Crystal & Symmetry & Theory & Result \\
\hline
Rb2Fe(SO4)2·6H2O & P21/c & r²SCAN+U & average QTAIM charge of Rb 0.91 e; average QTAIM charge of Fe 1.55 e; average QTAIM charge of H 0.64 e; average QTAIM charge of S 4.06 e; average QTAIM charge of O -1.37 e \\
IrCa$_2$ & I4/mcm & DFT (r2SCAN) & average QTAIM charge of Ca 1.18 e; average QTAIM charge of Ir -2.35 e \\